Simulation summary

Formula  Symmetry  Case  Theory  Remark  Result
HMnCl₃  -  two-dimensional structure  r2SCAN  -  ionization potential (IP) 6.48 eV
Ti₃W₃Al₂  R32, #155  -  EAM (force field)  -  elastic modulus C44 86.65 GPa; Poisson's ratio (Voigt–Reuss–Hill average) 0.344; longitudinal wave speed cL in a polycrystal 5.418 km/s; polycrystalline shear wave velocity 2.639 km/s; Debye temperature derived from elastic moduli 340.8 K
Rb2MnF5  P4/mmm  neutral Mn vacancy, 32-atom cell, from the pure elements  r2SCAN+rVV10  -  defect formation energy 8.98 eV
Mg₂NbRh₄In  P4/mmm, #123  neutral In-on-Nb antisite defect, supercell size: 32 atoms  r2SCAN  -  average outward displacement of the defect's nearest neighbors 0.068 Å; maximum change in position of a host atom 0.072 Å
ordered SnSe₀.₂₅S₀.₂₅Te₀.₅  Pm, #6  -  LDA  -  heat of formation -0.34 eV atom⁻¹
Ti₁₀VSb₅  C2, #5  neutral Sb vacancy defect (next to 10 Ti), relative to the pure elements, supercell of 32 atoms  LDA  doubtful: it includes the strain energy of another functional's geometry  defect formation energy 4.37 eV
Ba₂In₆Sn  P-3m1, #164  -  HSE06  -  calculated VBM–CBM gap 0.00 eV
scotlandite (PbSO₃)  -  (010)-oriented surface, 8.0 Å thick film  r2SCAN  -  electron affinity (EA) 3.30 eV
ZrAgAl  Cmcm, #63  (010)-oriented surface, 8.0 Å thick film  LDA  -  electronic DOS in a window of about ±0.2 eV centered on the Fermi energy 0.633 states/eV per atom
Na₃Ca₂TaO₆  Fddd, #70  (001)-oriented surface, 4.9 Å thick film  r2SCAN  -  ionization potential (IP) 3.61 eV
PuOBr  P4/nmm, #129  (100)-oriented surface, 6.1 Å thick film  PBEsol  -  avg. NN distance rNN 2.469 Å; geometric slab thickness excluding atomic radii 3.896 Å; shortest interatomic distance d_min 2.145 Å
Mg₄N₂HF  Imma, #74  -  r2SCAN  -  average electron effective mass 0.71 mₑ
Mo7RuN8  P3m1  neutral H interstitial, 32-atom cell, from the pure elements  r2SCAN  -  defect formation energy 1.79 eV
Ga₃NAsSb  Cm, #8  (010)-oriented surface, 3.8 Å thick film  r2SCAN+SOC  doubtful: it includes the strain energy of another functional's geometry  specific surface energy 0.35 J m⁻²
ordered Ga₀.₁₂₅Al₀.₈₇₅As  Amm2, #38  neutral As-on-Al antisite defect (site 1 of 4), supercell size: 64 atoms  r2SCAN  -  average outward displacement of the defect's nearest neighbors 0.147 Å; maximum change in position of a host atom 0.158 Å
UOSe  P4/nmm, #129  -  PBEsol+U  doubtful  electronic DOS in a window of about ±0.2 eV centered on the Fermi energy 0.014 states/eV per atom
Ba₂MgB₂S₆  C2/m, #12  (100)-oriented surface, 14.9 Å thick film  HISS+SOC  doubtful: it includes the strain energy of another functional's geometry  specific surface energy 0.44 J m⁻²
ordered Ba₀.₇₅Sr₀.₂₅Mg₂  P3m1, #156  substitutional La on the Ba site (next to 3 Ba, 12 Mg and 1 Sr), 1/9 substitution  vdW-DF  -  electronic DOS in a window of about ±0.4 eV centered on the Fermi energy 0.833 states/eV per atom
Hf₃V₂Se₉Te  P3m1, #156  substitutional Bi on the vanadium site (next to 6 Se), 1/6 substitution  r2SCAN+D3(BJ)  -  electronic DOS in a window of about ±0.4 eV centered on the Fermi energy 0.282 states/eV per atom; spin polarization around the Fermi energy 62.36 %; total spin moment ms of the cell 4.577 Bohr magnetons; maximum spin magnetic moment on a single atom 1.534 Bohr magnetons
Y₂Sc₄Sn₃O₂  I4/mmm, #139  (101)-oriented surface, 4.3 Å thick film  HSE06  -  work function 2.92 eV
Cu₂GeSe₃  P31m, #157  neutral Cu vacancy defect (site 2 of 2), supercell size: 36 atoms  r2SCAN  -  average outward displacement of the defect's nearest neighbors -0.102 Å; maximum change in position of a host atom 0.143 Å
NaLiReI6  P312  -  PBEsol+SOC  not the ground state  net magnetic moment μ 0.32 μ_B/atom
Cd3Zn3S4Se2  P-4m2  -  HSE06  -  calculated largest energy gap near the Fermi level 2.174 eV; calculated energy gap between occupied and unoccupied states 2.174 eV
Ti₃CuAl₈  Imm2, #44  neutral Al vacancy defect (site 7 of 8), relative to the pure elements, supercell of 24 atoms  MS-PBEl  doubtful: it includes the strain energy of another functional's geometry  defect formation energy 1.95 eV